DFT results

Q: What does rev-vdW-DF2 give for Sn₅S₆Te₄ (space group P3m1) ((0001) plane strained biaxially by +1.6%) (remark: doubtful)?
A: The energy relative to the unstrained cell is 3.333 meV/atom.

Task: estimate the DFT-HSE06 result for PbSn₂Se₃ (space group Immm) ((001) plane strained biaxially by +2.25%).
Answer: energy relative to the unstrained cell 7.261 meV/atom and mean in-plane stress, positive in tension 2.045 GPa

Q: What does PET-MAD-S 1.6+D3(BJ) (machine-learned potential) give for rhombohedral Sb2Te3 (space group R-3m) (+3.38% shear strain between [1-100] and [0001])?
A: The energy relative to the unstrained cell is 2.184 meV/atom and the shear stress is 0.582 GPa.

Task: estimate the r²SCAN-L result for Ag7Ga2 (space group P-3m1) (+2% uniaxial strain along [0001], other dimensions held) (remark: doubtful).
Answer: energy relative to the unstrained cell 2.731 meV/atom

Task: estimate the PET-MAD-S 1.6 (machine-learned potential) result for L12 VRh₃ ((001) plane strained biaxially by -0.8%).
Answer: energy relative to the unstrained cell 2.298 meV/atom and mean in-plane stress, positive in tension -3.420 GPa

Task: estimate the SevenNet-l3i5 (machine-learned potential) result for CuAlSSe (space group I2₁2₁2₁) ((010) plane strained biaxially by +2%).
Answer: energy relative to the unstrained cell 3.937 meV/atom and mean in-plane stress, positive in tension 1.536 GPa

Task: estimate the DFT-PBEsol result for FeCoSi (space group P3m1) ((112̄0) plane strained biaxially by -1%) (remark: doubtful).
Answer: energy relative to the unstrained cell 3.117 meV/atom

Task: estimate the WC result for scheelite-type CaMoO₄ (shear strain of +2.25% between the [110] and [001] directions).
Answer: energy relative to the unstrained cell 0.709 meV/atom and shear stress 0.797 GPa

Task: estimate the MACE-MPA-0 (machine-learned potential) result for MgGaF₅ (space group C2/c) ((100) plane strained biaxially by -3.6%, remaining dimensions unchanged).
Answer: energy relative to the unstrained cell 19.53 meV/atom and mean in-plane stress, positive in tension -7.764 GPa

Task: estimate the GFN1-xTB (tight binding) result for Ga₅N₄P (space group I4̄m2) ((001) plane strained biaxially by -0.5%).
Answer: energy relative to the unstrained cell 0.362 meV/atom and mean in-plane stress, positive in tension -0.711 GPa

Task: estimate the rev-vdW-DF2 result for Sn₃S₂Te₄ (space group P3m1) (ε = +4.5% along [112̄0], all other strain components zero) (remark: doubtful).
Answer: energy relative to the unstrained cell 9.499 meV/atom

Task: estimate the DFT-r2SCAN result for Ti₂P₂O₉ (space group P2₁/c) (ε = +1.6% along [010], all other strain components zero).
Answer: energy relative to the unstrained cell 1.084 meV/atom and uniaxial stress, positive in tension 1.468 GPa

Q: What does EAM (force field) give for TaPd (space group P4/nmm) (-2% uniaxial strain along [100])?
A: The energy relative to the unstrained cell is 1.076 meV/atom and the uniaxial stress, positive in tension is -0.989 GPa.

Q: What does DFT-r2SCAN give for MgSiO3 post-perovskite (space group Cmcm) (+2.4% uniaxial strain along [100])?
A: The energy relative to the unstrained cell is 8.182 meV/atom and the uniaxial stress, positive in tension is 13.65 GPa.

Task: estimate the PET-OMat-S (machine-learned potential) result for Ti₄O₅ (space group I4/m) ((100) plane strained biaxially by -2%).
Answer: energy relative to the unstrained cell 7.718 meV/atom and mean in-plane stress, positive in tension -6.387 GPa

Q: What does Vashishta (force field) give for wurtzite InP ((101̄0) plane strained biaxially by -2.4%, remaining dimensions unchanged)?
A: The energy relative to the unstrained cell is 13.85 meV/atom and the mean in-plane stress, positive in tension is -3.666 GPa.

Q: What does DFT-PBEsol give for Co2B (space group I4/mcm) (+2.4% biaxial strain in the (001) plane, other dimensions held)?
A: The energy relative to the unstrained cell is 20.10 meV/atom and the mean in-plane stress, positive in tension is 14.72 GPa.

Task: estimate the SevenNet-l3i5 (machine-learned potential) result for Y₂Zr₂O₇ (space group Fd3̄m) (ε_[001] = +2.4%, uniaxial).
Answer: energy relative to the unstrained cell 5.992 meV/atom and uniaxial stress, positive in tension 5.970 GPa

Q: What does SevenNet-l3i5 (machine-learned potential) give for Au₃Ag₄ (space group Immm) (ε_[100] = +2.25%, uniaxial)?
A: The energy relative to the unstrained cell is 1.551 meV/atom and the uniaxial stress, positive in tension is 1.126 GPa.

Task: estimate the DFT-PBEsol result for Sr12Si3GeO4 (space group Pm) (-1.5% uniaxial strain along [001]).
Answer: energy relative to the unstrained cell 1.442 meV/atom and uniaxial stress, positive in tension -1.214 GPa

Task: estimate the GFN1-xTB (tight binding) result for SnPb₇Se₄Te₄ (space group Pm) ((010) plane strained biaxially by -2.4%, remaining dimensions unchanged).
Answer: energy relative to the unstrained cell 21.29 meV/atom and mean in-plane stress, positive in tension -5.313 GPa

Q: What does r²SCAN+D3(BJ) give for C₁₀H₁₄O₄Pt (space group P1̄) ((001) plane strained biaxially by -1.6%)?
A: The energy relative to the unstrained cell is 0.413 meV/atom and the mean in-plane stress, positive in tension is -0.509 GPa.

Q: What does EAM (force field) give for Ti₃Mo₅ (space group P4/mmm) ((110) plane strained biaxially by +2.4%, remaining dimensions unchanged)?
A: The energy relative to the unstrained cell is 23.80 meV/atom and the mean in-plane stress, positive in tension is 9.220 GPa.

Q: What does PET-MAD-S 1.6+D3(BJ) (machine-learned potential) give for Ga₈Te₃Se₅ (space group P3m1) ((0001) plane strained biaxially by +4.5%)?
A: The energy relative to the unstrained cell is 31.69 meV/atom and the mean in-plane stress, positive in tension is 3.961 GPa.

Task: estimate the PET-OMAD-S (machine-learned potential) result for B11 TiAu (space group P4/nmm) (-3% biaxial strain in the (110) plane).
Answer: energy relative to the unstrained cell 31.79 meV/atom and mean in-plane stress, positive in tension -11.20 GPa

Task: estimate the DFT (LDA) result for Sb₄S₃ (space group R3̄m) ((0001) plane strained biaxially by +2%, remaining dimensions unchanged).
Answer: energy relative to the unstrained cell 8.588 meV/atom and mean in-plane stress, positive in tension 2.649 GPa

Task: estimate the MACE-MPA-0 (machine-learned potential) result for AgInTe₂ (space group P3m1) ((0001) plane strained biaxially by +1.6%, remaining dimensions unchanged).
Answer: energy relative to the unstrained cell 4.108 meV/atom and mean in-plane stress, positive in tension 1.131 GPa

Q: What does SevenNet-l3i5+D3(BJ) (machine-learned potential) give for Ti₃Si₄C₇ (space group R3m) ((0001) plane strained biaxially by +2.4%, remaining dimensions unchanged)?
A: The energy relative to the unstrained cell is 15.63 meV/atom and the mean in-plane stress, positive in tension is 8.948 GPa.

Task: estimate the CHGNet 0.3.0 (machine-learned potential) result for AlGa₃O₆ (space group R3) ((0001) plane strained biaxially by +2%).
Answer: energy relative to the unstrained cell 9.281 meV/atom and mean in-plane stress, positive in tension 7.342 GPa

Task: estimate the PET-OMat-S (machine-learned potential) result for α′-CoFe ((110) plane strained biaxially by +4.5%).
Answer: energy relative to the unstrained cell 44.14 meV/atom and mean in-plane stress, positive in tension 12.71 GPa

Q: What does DFT-r2SCAN give for V₃Al (space group Pm3̄n) ((001) plane strained biaxially by +0.5%) (remark: doubtful)?
A: The energy relative to the unstrained cell is -0.585 meV/atom.

Q: What does PET-OMat-S (machine-learned potential) give for PuF3 (space group P63/mmc) (+1.6% uniaxial strain along [11-20])?
A: The energy relative to the unstrained cell is 0.415 meV/atom and the uniaxial stress, positive in tension is 0.824 GPa.